DFT results

[DFT (LDA)] chalcopyrite ZnSiP2 (space group #122) (remark: doubtful: it includes the strain energy of another functional's geometry): ΔHf = -0.32 eV per atom; vs measured: formation enthalpy -123.9 kJ/mol
[MACE-MPA-0 (machine-learned potential)] rhombohedral RuSrBa2Se6 (space group #148): ΔHf = -1.11 eV per atom
[MS-B86bl] monoclinic HfMgAsP (space group #10): ΔHf = -0.83 eV per atom
[hybrid DFT (HSE06)] rhombohedral ZnRh3Ca2 (space group #166) (remark: doubtful: it includes the strain energy of another functional's geometry): ΔHf = -0.53 eV per atom
[MS-B86bl] orthorhombic InV3 (space group #65): ΔHf = 0.14 eV per atom
[DFT (LDA)] tetragonal ScIn (space group #123): ΔHf = -0.55 eV per atom
[vdW-DF3-opt1] Pb4Ge3Sn (space group R3m): ΔHf = 0.25 eV per atom
[vdW-DF] hexagonal ordered SrCo3Al1.5Ga0.5 (space group #187) (remark: doubtful: it includes the strain energy of another functional's geometry): ΔHf = -0.19 eV per atom